Formula	Symmetry	Case	Theory	∠C–H–Ti [°]
4H-SiC	P63mc	Ti on Si's site next to interstitial H, 4H polytype, charge +1, Cs symmetry, atom: the defect's H, with 1 C and 1 Ti as neighbours	DFT (r2SCAN)	158